Simulation summary

* gaseous TiH(vinyl)3, name: hydridotrivinyltitanium: ωB97M-V//ωB97X-D3(BJ) Ti 3d weight in the excess-electron MO of the rearranged anion 86 %, C 2p weight in the excess-electron MO of the rearranged anion 11 %, r.m.s. radius of the captured electron's orbital in the anion after structural rearrangement 1.4 Å